DFT results

| Crystal | Symmetry | Method | Pd magnetic moment [μ_B] |
|---|---|---|---|
| Cr2PdC | R3m | r²SCAN | -0.05 |